First-principles data

r²SCAN run on Rh2As (Pnma) finished: reflectance (450 nm) = 51 %, reflectance (550 nm) = 51 %, reflectance (633 nm) = 53 %, reflectance (650 nm) = 53 %
r²SCAN run on Nb2RhSi2 (P4/mbm, tetragonal) finished: states at the Fermi level = 0.61 per eV per atom